Simulation summary

r²SCAN+rVV10 gives Cs2CrNp2S6 (space group C2/m, No. 12) an atomic volume of 29.2 Å^3/atom.